Calculated properties

Calculations on MoCl4(ads) → MoCl3(ads) + Cl(ads) on Mo(110) at a NH precoverage of 10.7 nm⁻² (in-plane cell area 1.12 nm²) with harmonic transition-state theory on optB88-vdW//rev-vdW-DF2 (remark: the same calculation in rev-vdW-DF2 missed its lab check on clean surfaces' barriers; may be too fast, as any rise to the separated fragments isn't counted) yield a common logarithm of the reaction probability per surface collision from the gas phase at 300 °C, layer blocking not included of 0.0.

Calculations on SiH3CH3(ads) → SiH2CH3(ads) + H(ads) on NbSi2(10-12) (Si termination, Cl precoverage 9.1 nm⁻²) (in-plane cell area 1.53 nm²) with harmonic transition-state theory on r2SCAN+rVV10//rev-vdW-DF2 (remark: the same calculation in rev-vdW-DF2 missed its lab check on clean surfaces' barriers; the layer has a lower arrangement that the search missed; the surface itself rearranges; the layer rearranges into a higher form than its reference, and a lower one may exist; the search may have missed a lower arrangement of the layer; may include a further rebuilding of the surface; the barrier may be far too high, as the top wasn't joined to the reactant; getting through the layer probably has a higher barrier; no saddle, as the path falls straight to the products) yield a common logarithm of the reaction probability per surface collision from the gas phase at 300 °C, layer blocking not included of -5.9.

Calculations on the formation of HCOO* and H* from HCOOH* on the Rh(211) slab with EtCp preadsorbed at a surface density of 1.7 nm⁻² (in-plane cell area 1.78 nm²) with harmonic transition-state theory on r2SCAN+rVV10//rev-vdW-DF2 (remark: the same calculation in rev-vdW-DF2 missed its lab check on clean surfaces' barriers; any barrier to entering the layer is left out; the slab's lower magnetic state isn't used) yield a common logarithm of the reaction probability per surface collision from the gas phase at 300 °C, layer blocking not included of 0.0.

With harmonic transition-state theory on RPBE//rev-vdW-DF2, we obtain for Ru(acac)2(CO)2* → Ru(acac)2(CO)* + CO* on B-modified Ru(0001) (B coverage 23.9 nm⁻²) (1.59 nm² cell, acac: acetylacetonate) (remark: the barrier may be too high, as the path starts above the reactants' lowest state; the saddle has no imaginary mode on a rigid slab; the surface itself rearranges; the search may have missed a lower arrangement of the layer; may be too fast, as any rise to the separated fragments isn't counted) a log10 of the probability of reaction per surface impingement from the gas at 300 °C of -19.6.

With harmonic transition-state theory on r2SCAN+rVV10//rev-vdW-DF2, we obtain for the reaction SiH2I2* → SiH2I* + I* on Si-terminated tetragonal MoSi2(112) precovered with 9.7 CO per nm² (1.24 nm² cell) (remark: the same calculation in rev-vdW-DF2 missed its lab check on clean surfaces' barriers; the layer has a lower arrangement that the search missed; the barrier may be too high, as the path starts above the reactants' lowest state; the surface itself rearranges; counts from the reactant's rearranged layer; the top may be too high, as its layer is in a higher form than the reactant's; may include a further rebuilding of the surface) a common logarithm of the reaction probability per surface collision from the gas phase at 300 °C, layer blocking not included of -19.1.

With harmonic transition-state theory on rev-vdW-DF2, we obtain for N2H4(ads) → NH2NH(ads) + H(ads) on Ir(111) at a CO precoverage of 7.8 nm⁻² (in-plane cell area 1.03 nm²) (remark: this method missed its lab check on clean surfaces' barriers; the layer rearranges into a higher form than its reference, and a lower one may exist; any barrier to entering the layer is left out) a common logarithm of the reaction probability per surface collision from the gas phase at 300 °C, layer blocking not included of 0.0.

Calculations on the reaction IrCl3* → IrCl2* + Cl* on Si-terminated IrSi(011) (axes b < a < c) precovered with 3.8 N(CH3)2 per nm² (in-plane cell area 1.57 nm²) with harmonic transition-state theory on RPBE//rev-vdW-DF2 (remark: the saddle has no imaginary mode on a rigid slab; the layer rearranges into a higher form than its reference, and a lower one may exist; an earlier saddle may be higher; may be too fast, as any rise to the separated fragments isn't counted) yield a common logarithm of the reaction probability per surface collision from the gas phase at 300 °C, layer blocking not included of 0.0.

Calculations on the fragmentation of surface-bound Ti(CH3)Cl3 into TiCl3 and CH3 adsorbates on Al-terminated Al3Ti(110) after preadsorption of 10.7 × 10¹⁴ C atoms/cm² (in-plane cell area 1.4 nm²) with harmonic transition-state theory on rev-vdW-DF2 (remark: this method missed its lab check on clean surfaces' barriers; the layer has a lower arrangement that the search missed; the surface itself rearranges; counts from the reactant's rearranged layer; the top may be too high, as its layer is in a higher form than the reactant's; may include a further rebuilding of the surface; any barrier to entering the layer is left out) yield a common logarithm of the reaction probability per surface collision from the gas phase at 300 °C, layer blocking not included of 0.0.